| compound | symmetry | system | method | remark | computed smallest direct gap [eV] | observed |
|---|---|---|---|---|---|---|
| trigonal Ga2PAs | P3m1 | - | hybrid DFT (HSE06) | - | 1.560 | GaP0.5As0.5 (alloy, F-43m): smallest direct gap = 2.04 eV (polycrystal, 1e+17 carriers per cm³, 300 K, electroreflectance) |
| monoclinic GaIn2PAs2 | Cm | biaxially strained by -1% in the (001) plane | DFT (PBEsol) | doubtful: the gap is so narrow that the bands may be crossed or inverted | 0.139 | - |